DFT results

Formula  Symmetry  Theory  Remark  Result
orthorhombic HfPb2GeO8  Imm2  LAK  -  hole conductivity effective mass (directional harmonic mean) 1.701 m_e
NaKTe  F-43m  AM05  doubtful  hole conductivity effective mass (directional harmonic mean) 1.139 m_e
tetragonal Ba2LuO3Cl  P4/nmm  GGA-PBEsol  -  hole conductivity effective mass (directional harmonic mean) 1.431 m_e; isotropic shear modulus μ (Hill approximation) 36.40 GPa; Young's modulus (Voigt–Reuss–Hill average) 93.55 GPa; single-crystal elastic constant C11 136.9 GPa; single-crystal elastic constant C12 60.51 GPa
YCuMo2O8  P-1  AM05  -  hole conductivity effective mass (directional harmonic mean) 2.110 m_e
rhombohedral MgHgZn2Se4  R3m  GGA-PBEsol  -  hole conductivity effective mass (directional harmonic mean) 0.171 m_e; isotropic shear modulus μ (Hill approximation) 19.10 GPa; Young's modulus (Voigt–Reuss–Hill average) 51.37 GPa; single-crystal elastic constant C11 82.10 GPa; single-crystal elastic constant C12 43.52 GPa
cubic aluminium orthovanadate (AlVO4)  F-43m  r²SCAN  doubtful  hole conductivity effective mass (directional harmonic mean) 1.804 m_e
trigonal Zr2Sn3S7Se3  P3m1  r2SCAN+D3(BJ)  -  hole conductivity effective mass (directional harmonic mean) 0.348 m_e; isotropic shear modulus μ (Hill approximation) 23.07 GPa; Young's modulus (Voigt–Reuss–Hill average) 56.85 GPa; single-crystal elastic constant C11 130.0 GPa; single-crystal elastic constant C12 31.92 GPa
Rb2NaLiBr4  P4mm  BEEF-vdW  -  hole conductivity effective mass (directional harmonic mean) 1.136 m_e; highest Γ-point phonon frequency of the simulation cell 439.5 cm-1
Sr2Sc2Si2PN5  P1  HLE17  doubtful  hole conductivity effective mass (directional harmonic mean) 1.164 m_e
GaAl4Sb5  Cm  OFR2  -  hole conductivity effective mass (directional harmonic mean) 0.173 m_e
RbLiSO4  F-43m  GGA-PBEsol  doubtful  hole conductivity effective mass (directional harmonic mean) 2.612 m_e
rhombohedral YInS2  R-3m  WC  -  hole conductivity effective mass (directional harmonic mean) 0.272 m_e; isotropic shear modulus μ (Hill approximation) 29.38 GPa; Young's modulus (Voigt–Reuss–Hill average) 74.10 GPa; single-crystal elastic constant C11 89.76 GPa; single-crystal elastic constant C12 24.77 GPa
tetragonal MgAg2SnS4  I-4  r²SCAN  -  hole conductivity effective mass (directional harmonic mean) 0.579 m_e; isotropic shear modulus μ (Hill approximation) 14.94 GPa; Young's modulus (Voigt–Reuss–Hill average) 41.23 GPa; single-crystal elastic constant C11 69.04 GPa; single-crystal elastic constant C12 51.87 GPa
triclinic AgZnHgI5  P1  AM05+U  -  hole conductivity effective mass (directional harmonic mean) 0.852 m_e
monoclinic Mg2ZnSSeTe  C2  r²SCAN  doubtful  hole conductivity effective mass (directional harmonic mean) 0.664 m_e
NaLi2MoF6  R-3  r²SCAN  doubtful  hole conductivity effective mass (directional harmonic mean) 9.322 m_e
PbAs2Te4  R-3m  LDA (VWN)  -  hole conductivity effective mass (directional harmonic mean) 0.191 m_e
rhombohedral Pb5SSeTe3  R3m  GGA-PBEsol  -  hole conductivity effective mass (directional harmonic mean) 0.567 m_e
triclinic In2IClBr4  P1  LDA  -  hole conductivity effective mass (directional harmonic mean) 1.129 m_e; highest Γ-point phonon frequency of the simulation cell 247.5 cm-1
HfSnPtSe3S3  P1  vdW-DF  -  hole conductivity effective mass (directional harmonic mean) 0.488 m_e
rhombohedral BaAs2B2O7  R32  GGA-PBEsol  -  hole conductivity effective mass (directional harmonic mean) 1.293 m_e; isotropic shear modulus μ (Hill approximation) 41.20 GPa; Young's modulus (Voigt–Reuss–Hill average) 107.5 GPa; single-crystal elastic constant C11 208.0 GPa; single-crystal elastic constant C12 70.96 GPa
rhombohedral MgAl2SiO6  R-3  r2SCAN+D3(BJ)  -  hole conductivity effective mass (directional harmonic mean) 1.951 m_e
rhombohedral ZnCd4Se5  R3m  GGA-PBEsol  -  hole conductivity effective mass (directional harmonic mean) 0.151 m_e; isotropic shear modulus μ (Hill approximation) 16.84 GPa; Young's modulus (Voigt–Reuss–Hill average) 45.73 GPa; single-crystal elastic constant C11 79.11 GPa; single-crystal elastic constant C12 40.91 GPa
tetragonal RbNaZn2P2  P4mm  MS1  doubtful  hole conductivity effective mass (directional harmonic mean) 0.512 m_e
rhombohedral RbYTe2  R3m  r²SCAN  doubtful  hole conductivity effective mass (directional harmonic mean) 0.454 m_e
BaAl2SnO6  P-3m1  optB88-vdW  -  hole conductivity effective mass (directional harmonic mean) 2.634 m_e
tetragonal TlGa2AlAs4  I-42m  r²SCAN  -  hole conductivity effective mass (directional harmonic mean) 0.101 m_e
rhombohedral Pb5SeTe4  R3m  r2SCAN+rVV10  -  hole conductivity effective mass (directional harmonic mean) 0.492 m_e
Ba3SrCa2S6  Cm  HSE  -  hole conductivity effective mass (directional harmonic mean) 0.618 m_e; mixing energy relative to Ba2CaS3 and Sr2CaS3 in the P-3m1 structure 6.925 meV atom⁻¹
cubic Ba2ZrPbO6  Fm-3m  GGA-PBEsol  doubtful  hole conductivity effective mass (directional harmonic mean) 1.242 m_e
monoclinic CdMg2S2O  Cm  r2SCAN+D3(BJ)  -  hole conductivity effective mass (directional harmonic mean) 0.565 m_e
HfAuAl  F-43m  OFR2  -  hole conductivity effective mass (directional harmonic mean) 1.033 m_e